A surface Co atom (bonded to H and 7 Si; 0.6 Å below the adsorbate-free surface's top heavy atom) beside reacted SiH2(NHtBu)2 (split into C8H21N2Si (on Co and Si) and H (on Co and Si)) on clean CoSi2(111) with the surface stacking sequence Si/Co/Si (coverage 0.91 × 10¹⁴ cm⁻²) was studied in r²SCAN on r²SCAN+rVV10 geometries (remark: other products may be lower), where its ground-state partial charge on Co from Bader analysis equals -0.96 e and its net Bader charge of the core-ionized cobalt atom, core-hole charge included equals -0.69 e.
Within r²SCAN on r²SCAN+rVV10 geometries, a surface Co atom (bonded to 9 Co, and to Al of the adsorbate; level with the adsorbate-free surface's top heavy atom; one of 3 alike) beside reacted AlCl3 (split into AlCl (on Co) and 2 × Cl (on Co)) on bare Co(0001) (coverage 1.19 per nm²) (remark: other products may be lower) is found to have a ground-state partial charge on Co from Bader analysis of -0.43 e, a net Bader charge of the core-ionized cobalt atom, core-hole charge included of -0.42 e, a ground-state local spin moment of Co of 1.65 Bohr magnetons and a m_spin at the Co site (core hole present) of 0.38 Bohr magnetons.